First-principles data

hexagonal InAl3Se4 (P6_3mc) (P = 4.5 GPa) was studied in CHGNet 0.3.0+D3(BJ) (machine-learned potential) (remark: without LO-TO splitting), where its highest zone-center phonon frequency equals 374 cm-1.
cubic CdHe2TiF6 (Fm-3m) was studied in hybrid DFT (HSE06) (remark: without LO-TO splitting), where its highest zone-center phonon frequency equals 664 cm-1.
tetragonal Li2PbGeS4 (I-42m) (+2.4% strain along [001], no Poisson relaxation) was studied in DFT-PBEsol (remark: without LO-TO splitting), where its highest zone-center phonon frequency equals 383 cm-1.
Within DFT-PBEsol, tetragonal Mo2RhNi (P4/mmm) (remark: without LO-TO splitting) is found to have a highest zone-center phonon frequency of 220 cm-1.
trigonal GaSiO3 (P-31m) was studied in MACE-MPA-0+D3(BJ) (machine-learned potential) (remark: without LO-TO splitting), where its highest zone-center phonon frequency equals 774 cm-1.
Within DFT (r2SCAN), orthorhombic Sn2Si2CGe3 (Amm2) (P = 6 GPa) (remark: without LO-TO splitting) is found to have a highest zone-center phonon frequency of 558 cm-1.
trigonal InAl3N2As2 (P3m1) ([1-100], [11-20] shear strain component = +2.4%) was studied in MACE-MPA-0 (machine-learned potential) (remark: without LO-TO splitting), where its highest zone-center phonon frequency equals 659 cm-1.
α-Bi2SeO5 (Aem2) (+1.6% uniaxial strain along [001]) was studied in rVV10 (remark: without LO-TO splitting), where its highest zone-center phonon frequency equals 742 cm-1.
hexagonal MnCoGe (P63/mmc) (+3% uniaxial strain along [11-20]) was studied in HSE03 (remark: without LO-TO splitting), where its highest zone-center phonon frequency equals 269 cm-1.
Within DFT-PBEsol, Cd5S4Se (R3m) (at 4 GPa) (remark: without LO-TO splitting) is found to have a highest zone-center phonon frequency of 317 cm-1.
Mo2Si3C5 (R3m) (-1.5% uniaxial strain along [0001], other dimensions held) was studied in SevenNet-l3i5 (machine-learned potential) (remark: without LO-TO splitting), where its highest zone-center phonon frequency equals 930 cm-1.
Co2NiGa (F-43m) was studied in DFT (r2SCAN) (remark: without LO-TO splitting), where its highest zone-center phonon frequency equals 248 cm-1.
tetragonal InBi (P4/nmm) was studied in DFT (r2SCAN) (remark: doubtful: it relaxed to a cell whose proportions differ from the given one's by over 8%; without LO-TO splitting), where its highest zone-center phonon frequency equals 136 cm-1.
Within PET-OMat-S (machine-learned potential), monoclinic AlGaTe3 (Cc) (remark: without LO-TO splitting) is found to have a highest zone-center phonon frequency of 323 cm-1.
Within GFN1-xTB (tight binding), monoclinic GaB3N4 (Pm) (remark: without LO-TO splitting) is found to have a highest zone-center phonon frequency of 1140 cm-1.
Ta2GaC MAX phase ((0001) biaxial strain, ε = -1.2%) was studied in DFT (r2SCAN) (remark: without LO-TO splitting), where its highest zone-center phonon frequency equals 679 cm-1.